{"formula": "Cu2GeSSe2", "sg": "No. 36", "case": "-1.2% equibiaxial strain in (010)", "xc": "DFT-r2SCAN", "maximum distance from Se to its first-shell neighbors [Å]": 2.419, "lattice strain perpendicular to the (010) planes [%]": 0.960}
{"formula": "BaMg2CdGa", "sg": "I4mm", "xc": "DFT-HSE06", "average DOS within approximately ±0.2 eV of the Fermi level [states/eV per atom]": 0.474}
{"formula": "InBNP", "sg": "No. 160", "case": "under 5 GPa pressure", "xc": "DFT-r2SCAN", "lattice parameter along the a axis [Å]": 3.334, "c [Å]": 16.76, "density [g/cm^3]": 5.267, "mean nearest-neighbour distance [Å]": 1.801, "minimum first-shell distance around B [Å]": 1.518, "maximum distance from B to its first-shell neighbors [Å]": 1.518}
{"formula": "NiCo3Fe8", "sg": "No. 12", "xc": "HSE12s", "magnetic moment per atom [μB/atom]": 2.76}
{"formula": "Ti3N", "sg": "No. 167", "xc": "HISS", "calculated Eg [eV]": 0.00}
{"formula": "AlZnCo3Ca", "sg": "No. 10", "xc": "DFT-r2SCAN", "mean first-shell distance at the Co site [Å]": 2.665}
{"formula": "IrRh3", "sg": "P4/mmm", "xc": "DFT-HSE06", "calculated Eg [eV]": 0.00}
{"formula": "Mo8W", "sg": "No. 139", "xc": "EAM (force field)", "minimum optical phonon frequency ω_min at the Γ point (imaginary modes negative) [cm-1]": 120.2}
{"formula": "InAl3P3As", "sg": "P3m1", "case": "on the lattice of InAl3P3Sb", "xc": "DFT-PBEsol", "minimum optical phonon frequency ω_min at the Γ point (imaginary modes negative) [cm-1]": 57.46}
{"formula": "CuNi3Co2", "sg": "No. 123", "xc": "DFT-PBEsol", "magnetic moment per atom [μB/atom]": 0.85}
{"formula": "silver tantalate (AgTaO3)", "sg": "No. 167", "xc": "r2SCAN+rVV10", "calculated Eg [eV]": 2.30}
{"formula": "Ga5PSb4", "sg": "No. 44", "xc": "DFT-r2SCAN", "atomic volume [Å³ per atom]": 26.9}
{"formula": "Rh4W", "sg": "No. 87", "xc": "PET-OMat-S (machine-learned potential)", "VRH shear modulus G [GPa]": 132.3, "Hill Young's modulus EH [GPa]": 338.2, "C11 [GPa]": 414.7, "C12 [GPa]": 152.1, "C13 [GPa]": 195.1, "C33 [GPa]": 367.8}
{"formula": "Ga3BN3As", "sg": "No. 156", "xc": "DFT-HSE06", "atomic volume [Å³ per atom]": 12.9}
{"formula": "Ir4As4Se3S", "sg": "No. 146", "xc": "DFT-HSE06", "enthalpy of formation [eV per atom]": -0.73}
{"formula": "Al5RuTaTi", "sg": "No. 123", "xc": "DFT-PBEsol", "remark": "without LO-TO splitting", "maximum zone-center phonon frequency (no LO-TO splitting) [cm-1]": 356}
{"formula": "AlScN2", "sg": "No. 26", "xc": "DFT-PBEsol", "remark": "without LO-TO splitting", "maximum zone-center phonon frequency (no LO-TO splitting) [cm-1]": 745}
{"formula": "HgZn3S3Se", "sg": "R3m", "xc": "DFT (LDA)", "calculated Eg [eV]": 0.80}
{"formula": "TiAuAgLi2S4", "sg": "No. 23", "xc": "PET-OMAD-S+D3(BJ) (machine-learned potential)", "atomic volume [Å³ per atom]": 18.4}
{"formula": "Sr3PN", "sg": "Cm", "xc": "PBE0", "remark": "doubtful: the cell and its end members may not have kept one structure", "E_mix (ref. Sr3N2 and Sr3P2, both C2/m) [meV/atom]": 96.73}
{"formula": "CdPt2Rh", "sg": "No. 12", "xc": "vdW-DF2", "average DOS within approximately ±0.4 eV of the Fermi level [states/eV per atom]": 1.034}
{"formula": "In2CoSc3", "sg": "No. 123", "case": "-1.2% equibiaxial strain in (110)", "xc": "DFT-HSE06", "magnetic moment per atom [μB/atom]": 0.11}
{"formula": "LiIBr2", "sg": "No. 166", "xc": "DFT-r2SCAN", "atomic volume [Å³ per atom]": 31.5}
{"formula": "AuAlS2", "sg": "P2/c", "case": "+0.75% uniaxial strain along [001]", "xc": "DD-PBE0", "calculated Eg^dir [eV]": 2.188}